Computed values

Task: estimate the HSE06 hybrid DFT result for MgCdSSe in Pmm2.
Answer: calculated band gap 2.63 eV

Task: estimate the HSE06 hybrid DFT result for Cd2MgSe3 in No. 36 (-2% (001) biaxial strain).
Answer: calculated band gap 2.20 eV

Task: estimate the HSE06 hybrid DFT result for SnAg2MgSe4 in No. 121.
Answer: calculated band gap 1.06 eV

Q: What does RPA@r²SCAN give for SnHf2N in No. 166?
A: The formation energy is -0.97 eV/atom.

Q: What does HSE06 hybrid DFT give for Cd3Mg2Se5 in No. 166 ([1-100]–[11-20] shear strain: +3.6%)?
A: The calculated smallest direct gap is 1.443 eV, the energy relative to the unstrained cell is 3.320 meV/atom and the shear stress is 1.342 GPa.

Task: estimate the MACE-MPA-0 (machine-learned potential) result for BiGa2SbSe8 in No. 65.
Answer: lowest optical phonon at the zone centre (negative if imaginary) -64.59 cm⁻¹

Task: estimate the HSE06 hybrid DFT result for Cs2SeCl4Br2 in No. 139 (-3% (001) biaxial strain).
Answer: calculated band gap 2.89 eV

Task: estimate the DFT-LDA result for In2ZrCl6 in P-3m1.
Answer: mean electronic relative permittivity 4.141 and long-wavelength refractive index (mean over directions) 2.035

Task: estimate the DFT (PBEsol) result for W2ZrTiSi2 in No. 107 (remark: without LO-TO splitting).
Answer: highest zone-center phonon 396 cm-1

Task: estimate the PET-OMAD-S (machine-learned potential) result for Al5Ga3As4Sb4 in No. 160.
Answer: shear modulus (Hill average) 30.12 GPa, Young's modulus (Hill average) 76.52 GPa, elastic constant C11 98.68 GPa, elastic constant C12 33.75 GPa, elastic constant C13 31.09 GPa and elastic constant C33 110.8 GPa

Task: estimate the DFT-LDA result for GaSr3O in No. 221.
Answer: lowest optical phonon at the zone centre (negative if imaginary) 74.28 cm⁻¹

Q: What does HSE06+D3(BJ) give for CdI2-type silicon disulfide?
A: The lowest optical phonon at the zone centre (negative if imaginary) is 251.4 cm⁻¹.

Task: estimate the DFT (PBEsol) result for Cd3Mg2Se3S2 in No. 8.
Answer: mean distance from Se to its 4 nearest neighbours 2.601 Å and mean distance from S to its 4 nearest neighbours 2.504 Å

Task: estimate the AM05 result for Ag2PbSiS3Se in No. 1.
Answer: calculated smallest direct gap 1.262 eV

Q: What does r2SCAN meta-GGA give for ZnCu2Ir in No. 139?
A: The volume is 12.7 Å³/atom.

Task: estimate the DFT (PBEsol) result for SrTe in P63/mmc.
Answer: energy relative to the rocksalt structure 60.23 meV/atom

Q: What does optB88-vdW give for Cd2BN2Cl in No. 15?
A: The lowest optical phonon at the zone centre (negative if imaginary) is 50.03 cm⁻¹.

Q: What does DFT-LDA give for δ1-molybdenum mononitride (remark: without LO-TO splitting)?
A: The highest zone-center phonon is 527 cm-1.

Task: estimate the PET-OMat-S (machine-learned potential) result for BiZn2Ca2Sr2As3 in No. 8.
Answer: volume 27.2 Å³/atom

Q: What does SCAN give for InAuYLi in No. 216?
A: The volume is 19.5 Å³/atom.

Task: estimate the SevenNet-0+D3(BJ) (machine-learned potential) result for CuAgSe4O10 in P-1.
Answer: volume 15.0 Å³/atom

Task: estimate the r2SCAN meta-GGA result for CdRbSbBr5Cl in No. 1.
Answer: highest zone-centre vibration of the computed cell 211.2 cm⁻¹ and energy of mixing from RbCdSbCl6 and RbCdSbBr6 in the P312 structure -0.734 meV/atom

Q: What does DFT (PBEsol) give for V2Ti2CN3 in No. 44?
A: The lowest optical phonon at the zone centre (negative if imaginary) is 200.0 cm⁻¹.

Task: estimate the HISS result for Al2B2SbAs3 in No. 8 (remark: doubtful).
Answer: calculated smallest direct gap 0.407 eV